DFT results

DFT-r2SCAN run on MnP-type platinum monosilicide, substitutional W on the Pt site (W_Pt), 1 in 16 finished: energy of substitution = 1.35 eV
DFT-PBEsol run on VFe2Pt3(110) (#123), 7.6 Å film (remark: doubtful) finished: E_vac − E_F = 4.93 eV
r2SCAN+D3(BJ) run on Hf2PtSe4Te2, I substituting for Te (next to 2 Hf and 1 Pt) in a sheet, 1 in 10 (remark: doubtful) finished: E_vac − E_F = 5.28 eV
DFT-r2SCAN run on TiMoNi2Al4 (#25), neutral missing Al atom (v_Al) (next to 4 Al, 2 Mo, 6 Ni and 2 Ti), 32-atom cell finished: mean density of states in a window of roughly ±0.4 eV centred on E_F = 0.629 states/eV per atom
DFT-r2SCAN run on CsH2I(010) (#59), 11.1 Å film finished: IP = 5.28 eV
DFT-HSE06 run on CaHOAt(010) (#12), 8.3 Å film finished: theoretical minimum direct band gap = 4.256 eV
DFT-HSE06 run on Ti2In(010) (#63), 14.4 Å film finished: E_vac − E_F = 4.25 eV
PBEsol+DMFT run on Ni8Ga2Sb(001) (#12), 5.5 Å film finished: long-time d-shell moment in the paramagnet (maximum over sites) = 0.378 μ_B, largest instantaneous d-electron local moment = 1.007 μ_B, quasiparticle mass enhancement = 1.895
r2SCAN+D3(BJ)-ATM run on Au3Ag5In4 (#156), neutral missing Ag atom (v_Ag) (next to 9 Ag and 3 In), 48-atom cell, from the pure elements finished: E_f = 0.65 eV
DFT-PBEsol run on Y3Ga2Ge2 (#12) finished: formation energy = -0.82 eV atom⁻¹
DFT-r2SCAN run on MnFe3Zn2Al2 (#69) finished: avg. distance from Mn to its 12 NNs = 2.635 Å
r2SCAN+rVV10 run on AcSbOSe2 (P4/nmm), sheet, 1 layer finished: cleavage energy = 0.51 J m⁻²
DFT-PBEsol run on RaCuB2O5 (#5), neutral missing B atom (v_B), 27-atom cell finished: total spin moment m_s of the cell = 4 μ_B, highest spin magnetic moment among all atomic sites = 0.729 μ_B
DFT-r2SCAN run on ζ′-Au5Sn, substitutional In on the Sn site (In_Sn), 1 in 4 finished: mean density of states in a window of roughly ±0.4 eV centred on E_F = 0.270 states/eV per atom
r2SCAN+rVV10 run on ε-trinickel nitride(11-20), 9.1 Å film (remark: doubtful: it includes the strain energy of another functional's geometry) finished: surface energy = 2.36 J m⁻²
DFT-HSE06 run on Pd5AuIn2 (#139), neutral missing Au atom (v_Au), 32-atom cell finished: mean density of states in a window of roughly ±0.4 eV centred on E_F = 0.282 states/eV per atom